{"compound": "BeFeSi", "space_group": "I4mm", "method": "r2SCAN meta-GGA", "CBM effective mass [m_e]": 1.50}
{"compound": "Dy3NS3", "space_group": "Pnma", "method": "r2SCAN meta-GGA", "CBM effective mass [m_e]": 0.52}
{"compound": "Mg(ClO3)2·6H2O", "space_group": "P2_1/c", "method": "r2SCAN+rVV10", "CBM effective mass [m_e]": 4.30}
{"compound": "Tl5PS4Cl2", "space_group": "Amm2", "method": "r2SCAN+rVV10", "CBM effective mass [m_e]": 0.44}
{"compound": "C15H18BrNO4S", "space_group": "P21", "method": "r2SCAN+rVV10", "CBM effective mass [m_e]": 4.70}
{"compound": "Zr6Rb2O13", "space_group": "C2/m", "method": "r2SCAN meta-GGA", "CBM effective mass [m_e]": 3.00}
{"compound": "TiNaK2F6", "space_group": "Immm", "method": "r2SCAN+U", "CBM effective mass [m_e]": 23.00}
{"compound": "CdMgRb2F6", "space_group": "Fm-3m", "method": "r2SCAN meta-GGA", "CBM effective mass [m_e]": 0.55}
{"compound": "Be2BO3Cl", "space_group": "R-3c", "method": "r2SCAN meta-GGA", "CBM effective mass [m_e]": 0.52}
{"compound": "C14H26N4", "space_group": "P-1", "method": "r2SCAN+rVV10", "CBM effective mass [m_e]": 4.00}
{"compound": "TiTlCs2Cl6", "space_group": "P-1", "method": "r2SCAN+U+rVV10", "CBM effective mass [m_e]": 5.40}
{"compound": "PuTlCl4", "space_group": "C2/c", "method": "r2SCAN+rVV10", "CBM effective mass [m_e]": 27.00}
{"compound": "ZrCuKF7", "space_group": "Cmcm", "method": "r2SCAN meta-GGA", "CBM effective mass [m_e]": 10.00}
{"compound": "Zn4P6N12Te", "space_group": "I-43m", "method": "r2SCAN meta-GGA", "CBM effective mass [m_e]": 1.10}
{"compound": "Hf3Ni4Sb2As2", "space_group": "I-42m", "method": "r2SCAN meta-GGA", "CBM effective mass [m_e]": 0.39}
{"compound": "ThS3", "space_group": "Cmcm", "method": "r2SCAN+rVV10", "CBM effective mass [m_e]": 0.84}